First-principles data

Within rev-vdW-DF2, H$_{2}$* + Cl* → HCl* + H* on the mixed cobalt–silicon-terminated (110) surface of CoSi$_{2}$ (remark: this method missed its lab check) is found to have a transition-state energy relative to the separately adsorbed reactants of 1.17 eV.
Within RPBE//rev-vdW-DF2, the step in which adsorbed NH$_{3}$ and adsorbed F react to give adsorbed NH$_{2}$ and adsorbed HF on Rh(211) (remark: a lower minimum lies just before the saddle) is found to have a transition-state energy relative to the separately adsorbed reactants of 0.66 eV.
Within RPBE//rev-vdW-DF2, the Langmuir–Hinshelwood step MoOCl$_{3}$* + Si(CH$_{3}$)$_{3}$* → MoOCl$_{2}$* + SiCl(CH$_{3}$)$_{3}$* on Mo(110) (remark: only an estimate, as no saddle converged) is found to have a transition-state energy relative to the separately adsorbed reactants of 2.13 eV.
the step in which adsorbed CH$_{3}$C(CH$_{2}$)NC and adsorbed O react to give adsorbed CH$_{3}$C(CH)NC and adsorbed OH on Ni(111) was studied in r²SCAN+rVV10//rev-vdW-DF2 (remark: the same calculation in rev-vdW-DF2 missed its lab check), where its transition-state energy relative to the separately adsorbed reactants equals 1.14 eV.
the step in which adsorbed CH$_{2}$CO and adsorbed O react to give adsorbed CHCO and adsorbed OH on Co(0001) was studied in r²SCAN+rVV10//rev-vdW-DF2 (remark: the same calculation in rev-vdW-DF2 missed its lab check), where its transition-state energy relative to the separately adsorbed reactants equals 0.97 eV.
Within rev-vdW-DF2, the reaction CuCl* + H* → Cu* + HCl* on Cu(111) (remark: this method missed its lab check; only an estimate, as no saddle converged) is found to have a transition-state energy relative to the separately adsorbed reactants of 1.18 eV.
Within rev-vdW-DF2, the reaction Ru(acac)2* + O* → Ru(acac)* + CH3C(O)2CHC(CH3)O* on Ru(0001) (acac: acetylacetonate) (remark: this method missed its lab check; only an estimate, as no saddle converged) is found to have a transition-state energy relative to the separately adsorbed reactants of 3.00 eV.
Within RPBE//rev-vdW-DF2, the reaction Si2H6* + Cl* → SiH3SiH2* + HCl* on Si-terminated ZrSi2(021) (axes c < a < b) (remark: a pose with a barely broken bond is lower) is found to have a transition-state energy relative to the separately adsorbed reactants of 1.45 eV.